Simulation summary

[optB88-vdW//rev-vdW-DF2] reaction Ru(EtCp)(dmpd)* → Ru(dmpd)* + (EtCp)* on Ru(0001) precovered with 3.8 NH per nm², 1.59 nm² cell, dmpd: 2,4-dimethylpentadienyl (remark: the same calculation in rev-vdW-DF2 missed its lab check on clean surfaces' barriers; the saddle is mainly another motion than the bond's breaking): activation energy from the adsorbed reactant = 1.17 eV
[rev-vdW-DF2] (CH3)3CNH* → (CH3)3CN* + H* on Mo(110) (remark: this method missed its lab check): activation energy from the adsorbed reactant = 0.32 eV
[optB88-vdW//rev-vdW-DF2] CF3C(O)CO* → CC(CF3)O* + O* on Rh(211) (remark: the same calculation in rev-vdW-DF2 missed its lab check): activation energy from the adsorbed reactant = 0.74 eV
[optB88-vdW//rev-vdW-DF2] the reaction AlH(CH3)I* → Al(CH3)I* + H* on Al-terminated γ-TiAl(110) (remark: the same calculation in rev-vdW-DF2 missed its lab check; the saddle has no imaginary mode on a rigid slab; the saddle is mainly another motion than the bond's breaking): activation energy from the adsorbed reactant = 0.06 eV, transition-state energy referenced to the vapor-phase reactant = -1.82 eV
[rev-vdW-DF2] *SiHF → *SiH + *F on C54-TiSi2(111) (Si-terminated) (remark: this method missed its lab check; the surface itself rearranges): activation energy from the adsorbed reactant = 0.77 eV
[optB88-vdW//rev-vdW-DF2] reaction chain-C6* → 2 CCC* on Co/Si-terminated CoSi(100), chain-C6: a chain of bare carbon atoms (remark: the same calculation in rev-vdW-DF2 missed its lab check; the barrier may be far too high, as the path may not begin at the reactant's lowest pose): activation energy from the adsorbed reactant = 1.91 eV
[RPBE//rev-vdW-DF2] the reaction AlH3(N(CH3)3)* → AlH3* + N(CH3)3* on Ir(111) precovered with 11.6 F per nm², 1.03 nm² cell (remark: it may split as it lands; only an estimate, as no saddle converged): activation energy from the adsorbed reactant = 2.24 eV
[optB88-vdW//rev-vdW-DF2] the reaction CH2OH* → CHOH* + H* on Ni/Si-terminated NiSi(010) (axes b < a < c) (remark: the same calculation in rev-vdW-DF2 missed its lab check): activation energy from the adsorbed reactant = 1.25 eV
[optB88-vdW//rev-vdW-DF2] reaction Al(CH3CH(CH2)CH3)3* → Al(CH3CH(CH2)CH3)2* + CH3CH(CH2)CH3* on Al/Ni-terminated NiAl(110) precovered with 12.2 Al per nm², 1.64 nm² cell (remark: the same calculation in rev-vdW-DF2 missed its lab check on clean surfaces' barriers): activation energy from the adsorbed reactant = 0.03 eV, transition-state energy referenced to the vapor-phase reactant = -1.25 eV, ETS(covered) − ETS(clean), both relative to the gas phase = -0.02 eV
[RPBE//rev-vdW-DF2] dissociation of adsorbed SiFI3 into SiI3* and F* on Si-terminated t-MoSi2(112) (tetragonal) (remark: an adsorbate has partly split; the path may rise further; a lower path, on which other bonds change too, may exist; the barrier may be far too high, as the path may not begin at the reactant's lowest pose; only an estimate, as no saddle converged): activation energy from the adsorbed reactant = 1.79 eV
[r2SCAN+rVV10//rev-vdW-DF2] *Mo(NH3)Cl5 → *Mo(HCl)(NH2)Cl4 on β-Mo2N(001) (Mo/N termination) (remark: the same calculation in rev-vdW-DF2 missed its lab check; may include the slab's own magnetism; only an estimate, as no saddle converged; the top lies below the separated reactants or products): activation energy from the adsorbed reactant = 1.48 eV